First-principles data

When Rb4La2BiSbF16 (P1) is calculated with DFT-PBEsol, the mass density is 5.25 g/cm3.
When a cubic pyrochlore scandium pyrogermanate(100) slab is calculated with r2SCAN+rVV10, the VBM depth below vacuum is 6.6 eV.
We ran derived from AMSET without the carriers' screening of phonons (r2SCAN's bands fitted to HSE06's, with spin-orbit coupling), and from the phonons' Boltzmann equation (r2SCAN) on La3Ag3Bi4 (I-43d) (temperature: 300) and found that its peak p-type ZT at 900 K with the lattice thermal conductivity scaled from 300 K is 2.43.
When Pd4Cu2AgH3 (I4mm) is calculated with r2SCAN+rVV10, the shear modulus is 46 GPa and the Young's modulus (Y) is 126 GPa.
When CuAuAsP3 (P-1) is calculated with r2SCAN+rVV10, the shear modulus is 32 GPa and the Young's modulus (Y) is 86 GPa.
When ScTi3Mo3 (R-3) is calculated with DFT-r2SCAN, the E_f is 0.0 eV/atom.
We ran r2SCAN+U on SrCu2O3 (Cmmm) and found that its magnetization M is 0.0 Bohr magnetons per atom.
We ran DFT-r2SCAN on VBO4 (P3121) and found that its mass density is 2.94 g/cm3, its E_compound − E_competing phases is 6 meV atom⁻¹ and its crystal binding energy relative to isolated atoms is 6.17 eV/atom.